PdTiO<sub>3</sub> (space group Cmmm) | hybrid DFT (HSE06) | net moment 0.00 μB/atom
TiMoSe<sub>2</sub>S<sub>2</sub> (space group P3m1) | r²SCAN+rVV10 | net moment 0.00 μB/atom
YNb<sub>3</sub>O<sub>6</sub> (space group P6<sub>3</sub>22) | DFT (r2SCAN) | net moment 0.00 μB/atom
Bi<sub>2</sub>Sb (space group P-3m1) | r²SCAN+rVV10 | net moment 0.00 μB/atom